hybrid DFT (HSE06) run on Al3InGa4P6Sb2 [Pm] finished: calculated VBM–CBM gap = 0.61 eV
hybrid DFT (HSE06) run on Pt3Ti [I4/mmm], (100) face, 3.9 Å film finished: calculated VBM–CBM gap = 0.00 eV
DFT-LDA run on V3Si2 [P4/mbm], (100) face, 9.5 Å film finished: calculated VBM–CBM gap = 0.00 eV
DFT (PBEsol) run on AlPd, (110)-oriented film, about 10 Å thick, with Zn for the outermost Al finished: calculated VBM–CBM gap = 0.00 eV
hybrid DFT (HSE06) run on TlNaO2 [I4_1/amd], (101) face, 12.8 Å film finished: calculated VBM–CBM gap = 2.13 eV
HISS run on Ti2BN [Cmcm], (001) face, 9.0 Å film finished: calculated VBM–CBM gap = 0.00 eV
hybrid DFT (HSE06) run on Zn4CdS2Te3 [Cm], (010) face, 6.2 Å film finished: calculated VBM–CBM gap = 2.78 eV
hybrid DFT (HSE06) run on PdSrP [P2_13], (001) face, 6.4 Å film finished: calculated VBM–CBM gap = 0.00 eV
hybrid DFT (HSE06) run on SnIr2LaSb [P4/nmm], (100) face, 8.8 Å film finished: calculated VBM–CBM gap = 0.00 eV
DFT (r2SCAN) run on D024 Pd3Zr [P6_3/mmc], (0001) face, 6.9 Å film finished: calculated VBM–CBM gap = 0.00 eV
mBEEF run on CdAl2Ag3Ba3Ge6 [F222] finished: calculated VBM–CBM gap = 0.00 eV
HSEsol run on AlSiP3 [Pnma], (100) surface, 5.9 Å film (remark: doubtful: the cells may differ in a second way, such as a distortion that only some of them made, so their differences needn't come from the stated change) finished: calculated VBM–CBM gap = 1.74 eV